Relaxed structures from a DFT study of CHCHC adsorbed on Rh(100)

They can include metastable forms and reference structures, such as a clean host or a free molecule. Learned potentials proposed many of the starting structures, and made any amorphous part.

A slab (C3H2Rh80), relaxed in rev-vdW-DF2 with the first 48 atoms held:
85
Lattice="10.7803 0 0 0 10.7803 0 0 0 22.5" pbc="T T F"
Rh 0 0 6
Rh 2.695 0 6
Rh 5.39 0 6
Rh 8.085 0 6
Rh 0 2.695 6
Rh 2.695 2.695 6
Rh 5.39 2.695 6
Rh 8.085 2.695 6
Rh 0 5.39 6
Rh 2.695 5.39 6
Rh 5.39 5.39 6
Rh 8.085 5.39 6
Rh 0 8.085 6
Rh 2.695 8.085 6
Rh 5.39 8.085 6
Rh 8.085 8.085 6
Rh 1.347 1.347 7.906
Rh 4.043 1.347 7.906
Rh 6.738 1.347 7.906
Rh 9.433 1.347 7.906
Rh 1.347 4.043 7.906
Rh 4.043 4.043 7.906
Rh 6.738 4.043 7.906
Rh 9.433 4.043 7.906
Rh 1.347 6.738 7.906
Rh 4.043 6.738 7.906
Rh 6.738 6.738 7.906
Rh 9.433 6.738 7.906
Rh 1.347 9.433 7.906
Rh 4.043 9.433 7.906
Rh 6.738 9.433 7.906
Rh 9.433 9.433 7.906
Rh 0 0 9.811
Rh 2.695 0 9.811
Rh 5.39 0 9.811
Rh 8.085 0 9.811
Rh 0 2.695 9.811
Rh 2.695 2.695 9.811
Rh 5.39 2.695 9.811
Rh 8.085 2.695 9.811
Rh 0 5.39 9.811
Rh 2.695 5.39 9.811
Rh 5.39 5.39 9.811
Rh 8.085 5.39 9.811
Rh 0 8.085 9.811
Rh 2.695 8.085 9.811
Rh 5.39 8.085 9.811
Rh 8.085 8.085 9.811
Rh 1.336 1.344 11.729
Rh 4.024 1.35 11.726
Rh 9.43 1.34 11.748
Rh 6.723 1.363 11.714
Rh 1.343 4.033 11.728
Rh 4.042 4.044 11.723
Rh 9.431 4.037 11.745
Rh 6.743 4.061 11.737
Rh 1.362 6.717 11.698
Rh 4.053 6.738 11.726
Rh 9.442 6.734 11.734
Rh 1.344 9.427 11.727
Rh 4.029 9.433 11.731
Rh 6.715 9.441 11.732
Rh 9.413 9.43 11.727
Rh 6.765 6.765 11.758
Rh 5.336 0.027 13.535
Rh 5.381 2.708 13.549
Rh 0.017 5.377 13.55
Rh 2.697 5.386 13.548
Rh 2.7 8.069 13.542
Rh 5.362 8.077 13.549
Rh 2.668 0.004 13.552
Rh 7.974 0.067 13.639
Rh 0.001 2.678 13.557
Rh 2.686 2.691 13.551
Rh 8.075 2.701 13.554
Rh 5.39 5.393 13.554
Rh 8.092 5.401 13.561
Rh 0.067 8.025 13.63
Rh 10.706 10.74 13.677
Rh 8.055 8.112 13.755
C 9.833 9.292 14.674
C 7.553 9.643 15.198
C 8.775 9.05 15.613
H 6.659 9.631 15.831
H 8.921 8.457 16.524

A slab (C3H2Rh80), relaxed in rev-vdW-DF2 with the first 48 atoms held:
85
Lattice="10.7803 0 0 0 10.7803 0 0 0 22.5" pbc="T T F"
Rh 0 0 6
Rh 2.695 0 6
Rh 5.39 0 6
Rh 8.085 0 6
Rh 0 2.695 6
Rh 2.695 2.695 6
Rh 5.39 2.695 6
Rh 8.085 2.695 6
Rh 0 5.39 6
Rh 2.695 5.39 6
Rh 5.39 5.39 6
Rh 8.085 5.39 6
Rh 0 8.085 6
Rh 2.695 8.085 6
Rh 5.39 8.085 6
Rh 8.085 8.085 6
Rh 1.347 1.347 7.906
Rh 4.043 1.347 7.906
Rh 6.738 1.347 7.906
Rh 9.433 1.347 7.906
Rh 1.347 4.043 7.906
Rh 4.043 4.043 7.906
Rh 6.738 4.043 7.906
Rh 9.433 4.043 7.906
Rh 1.347 6.738 7.906
Rh 4.043 6.738 7.906
Rh 6.738 6.738 7.906
Rh 9.433 6.738 7.906
Rh 1.347 9.433 7.906
Rh 4.043 9.433 7.906
Rh 6.738 9.433 7.906
Rh 9.433 9.433 7.906
Rh 0 0 9.811
Rh 2.695 0 9.811
Rh 5.39 0 9.811
Rh 8.085 0 9.811
Rh 0 2.695 9.811
Rh 2.695 2.695 9.811
Rh 5.39 2.695 9.811
Rh 8.085 2.695 9.811
Rh 0 5.39 9.811
Rh 2.695 5.39 9.811
Rh 5.39 5.39 9.811
Rh 8.085 5.39 9.811
Rh 0 8.085 9.811
Rh 2.695 8.085 9.811
Rh 5.39 8.085 9.811
Rh 8.085 8.085 9.811
Rh 1.35 1.329 11.726
Rh 4.044 1.347 11.723
Rh 9.433 1.334 11.731
Rh 6.737 1.359 11.726
Rh 1.363 4.028 11.714
Rh 4.061 4.048 11.737
Rh 9.441 4.02 11.732
Rh 1.339 6.735 11.748
Rh 4.037 6.736 11.745
Rh 6.734 6.747 11.734
Rh 9.43 6.718 11.727
Rh 1.344 9.421 11.729
Rh 4.033 9.429 11.728
Rh 6.717 9.448 11.698
Rh 9.427 9.429 11.727
Rh 6.765 4.07 11.758
Rh 5.386 0.002 13.549
Rh 8.069 0.005 13.542
Rh 0.027 2.641 13.535
Rh 2.708 2.687 13.549
Rh 8.078 2.667 13.549
Rh 5.377 8.102 13.55
Rh 5.393 2.695 13.554
Rh 0.067 5.278 13.639
Rh 2.701 5.38 13.554
Rh 5.401 5.397 13.561
Rh 2.677 8.086 13.557
Rh 8.024 8.153 13.63
Rh 0.004 10.754 13.552
Rh 2.691 10.771 13.551
Rh 10.739 8.011 13.678
Rh 8.112 5.359 13.754
C 9.29 7.146 14.679
C 9.643 4.864 15.2
C 9.047 6.084 15.613
H 9.631 3.971 15.835
H 8.45 6.228 16.522
